DFT results

1. RbLiSnCl₆ (space group P312), biaxially strained by -1.6% in the (0001) plane: HSE06 hybrid DFT strain normal to the (0001) plane 1.571 %
2. KNaBa2Br6 (space group R3), -1.5% biaxial strain in the (0001) plane: r2SCAN meta-GGA strain normal to the (0001) plane 2.170 %
3. SnSiGe₂ (space group P3m1), biaxially strained by +3% in the (0001) plane: r2SCAN meta-GGA strain normal to the (0001) plane -0.803 %
4. Sc₂PbSnO₆ (space group R3), biaxially strained by +3% in the (0001) plane: HSE06 hybrid DFT strain normal to the (0001) plane -2.469 %
5. Sc2O2S (space group P-3m1), +3% biaxial strain in the (0001) plane: r2SCAN meta-GGA strain normal to the (0001) plane -2.238 %
6. Ga₂Al₃P₃As₂ (space group R3m), biaxially strained by -0.5% in the (0001) plane: r2SCAN meta-GGA strain normal to the (0001) plane 0.237 %
7. Li₃NbS₃Te (space group R3m), biaxially strained by +2% in the (0001) plane: r2SCAN meta-GGA strain normal to the (0001) plane -2.173 %
8. Ga2PAs (space group P3m1), +1% biaxial strain in the (0001) plane: r2SCAN meta-GGA strain normal to the (0001) plane -0.327 %
9. Cd₅Hg₃S₈ (space group P3m1), biaxially strained by -3% in the (0001) plane: HSE06 hybrid DFT strain normal to the (0001) plane 2.687 %
10. Mg3Zn2O5 (space group R-3m), +1.6% biaxial strain in the (0001) plane: r2SCAN meta-GGA strain normal to the (0001) plane -0.846 %
11. 3R-TaS₂, biaxially strained by -2% in the (0001) plane: r²SCAN+D3(BJ) strain normal to the (0001) plane 0.441 %
12. ZrPtS3Te (space group P3m1), -0.5% biaxial strain in the (0001) plane: r²SCAN+D3(BJ) strain normal to the (0001) plane 0.385 %
13. Mg₅ZnS₂Te₄ (space group P3m1), biaxially strained by -1.2% in the (0001) plane: HSE06 hybrid DFT strain normal to the (0001) plane 0.841 %
14. Nb2W3Mo4 (space group P-3m1), -1% biaxial strain in the (0001) plane: r2SCAN meta-GGA strain normal to the (0001) plane 1.043 %
15. Mg₂RuGa₃ (space group R-3m), biaxially strained by -3% in the (0001) plane: r2SCAN meta-GGA strain normal to the (0001) plane 1.664 %
16. LaHfNbO₆ (space group P-31c), biaxially strained by -1% in the (0001) plane: r2SCAN meta-GGA strain normal to the (0001) plane 1.253 %
17. 1T-VTe₂ (space group P-3m1), biaxially strained by -4.5% in the (0001) plane: r²SCAN+D3(BJ) strain normal to the (0001) plane 7.577 %
18. TaMo₆ (space group R-3m), biaxially strained by -2% in the (0001) plane: r2SCAN meta-GGA strain normal to the (0001) plane 2.147 %
19. 3R-MoSSe, biaxially strained by +0.75% in the (0001) plane: r²SCAN+D3(BJ) strain normal to the (0001) plane -0.430 %
20. InAl₃P₂As₂ (space group R3m), biaxially strained by +2% in the (0001) plane: r2SCAN meta-GGA strain normal to the (0001) plane -0.990 %
21. CuGaW₂O₆ (space group R3), biaxially strained by +1.6% in the (0001) plane: r2SCAN meta-GGA strain normal to the (0001) plane -1.456 %
22. delafossite AgAlO₂ (space group R-3m), biaxially strained by -0.8% in the (0001) plane: r2SCAN meta-GGA strain normal to the (0001) plane 0.211 %
23. Ca₃S₂Te (space group P-3m1), biaxially strained by -1.5% in the (0001) plane: r2SCAN meta-GGA strain normal to the (0001) plane 1.072 %
24. ScIn3GaN5 (space group R3m), -0.75% biaxial strain in the (0001) plane: HSE06 hybrid DFT strain normal to the (0001) plane 0.468 %
25. Ga₂Al₃N₅ (space group R3m), biaxially strained by -3.6% in the (0001) plane: r2SCAN meta-GGA strain normal to the (0001) plane 1.419 %
26. La₂GaAl₂Ge (space group P-6m2), biaxially strained by +1% in the (0001) plane: r2SCAN meta-GGA strain normal to the (0001) plane -0.732 %
27. Hf2Ti2SSe7 (space group P3m1), -1% biaxial strain in the (0001) plane: r²SCAN+D3(BJ) strain normal to the (0001) plane 0.516 %
28. ZrTi₂Ni₃Si₃ (space group P3m1), biaxially strained by +3% in the (0001) plane: r2SCAN meta-GGA strain normal to the (0001) plane -1.858 %
29. Ga4AlN2As3 (space group R3m), -0.5% biaxial strain in the (0001) plane: r2SCAN meta-GGA strain normal to the (0001) plane 0.236 %
30. Sc₂AsTe (space group P6₃/mmc), biaxially strained by -1% in the (0001) plane: r2SCAN meta-GGA strain normal to the (0001) plane 0.768 %
31. CoPdAg2In (space group P3m1), +2.4% biaxial strain in the (0001) plane: r2SCAN meta-GGA strain normal to the (0001) plane -2.005 %
32. Pb₃Zn₂Se₅ (space group R3m), biaxially strained by -1% in the (0001) plane: r²SCAN+rVV10 strain normal to the (0001) plane 1.004 %